Computed values

- C$_{2}$Ga$_{2}$MnTa$_{3}$ (space group P3m1), Mo$_{Ta}$ (site 2 of 3), substituted fraction x = 1/12: HSE06 hybrid DFT (remark: doubtful) net spin magnetic moment per cell 13.66 μB
- CsCl-type TiZn, Ti$_{Zn}^{×}$, cell size N$_{atoms}$ = 32: WC (remark: doubtful: the moment doesn't fit the electron count, so bands are partly filled on this k-mesh) net spin magnetic moment per cell 2.801 μB, maximum local spin moment 0.906 μB
- Bi4Si3O12 (space group I-43d), Ti substituting for Bi, 1 in 8: rSCAN net spin magnetic moment per cell 1 μB, maximum local spin moment 0.869 μB
- stannite CdCu$_{2}$SnTe$_{4}$, Mn$_{Cu}$, dopant: Mn, 25%: PBEsol+U (remark: doubtful: the moment doesn't fit the electron count, so bands are partly filled on this k-mesh) net spin magnetic moment per cell 4.36 μB, maximum local spin moment 4.474 μB
- Al$_{3}$N$_{6}$Sc$_{2}$Y (space group P-3m1), Cd$_{Sc}$, substituted fraction x = 1/8: DFT (PBEsol) (remark: doubtful) net spin magnetic moment per cell 0.356 μB, maximum local spin moment 0.049 μB
- Al$_{10}$Ge$_{2}$O$_{19}$ (space group Cmc2$_{1}$), F$_{O}$ (site 15 of 15), substituted fraction x = 1/38: DFT (PBEsol) net spin magnetic moment per cell 1 μB, maximum local spin moment 0.178 μB
- Br$_{2}$Cl$_{2}$Pt (space group P-1), Te$_{Br}$, substituted fraction x = 1/14: DFT-LDA net spin magnetic moment per cell 0.998 μB, maximum local spin moment 0.341 μB
- GaNbO4 (space group I41md), neutral Ga vacancy, 36-atom cell: DFT (PBEsol) (remark: doubtful: the moment doesn't fit the electron count, so bands are partly filled on this k-mesh) net spin magnetic moment per cell 2.763 μB, maximum local spin moment 0.780 μB
- F$_{2}$NaO$_{2}$V (space group P2$_{1}$), Ti$_{V}$, substituted fraction x = 1/4: r²SCAN+D3(BJ)-ATM net spin magnetic moment per cell 1 μB, maximum local spin moment 0.789 μB
- sodium sulfite (Na$_{2}$SO$_{3}$) (space group P-3), F$_{O}$, substituted fraction x = 1/18: r²SCAN+rVV10 net spin magnetic moment per cell 1 μB, maximum local spin moment 0.197 μB
- AgF$_{6}$Na (space group R-3), Mg$_{Na}$, substituted fraction x = 1/4: MS2 net spin magnetic moment per cell 1 μB, maximum local spin moment 0.143 μB
- FFeO$_{3}$Sr$_{2}$ (space group I4mm), v$_{Sr}^{×}$ (next to 4 F and 5 O), cell size N$_{atoms}$ = 28: r²SCAN+rVV10 net spin magnetic moment per cell 2 μB, maximum local spin moment 3.776 μB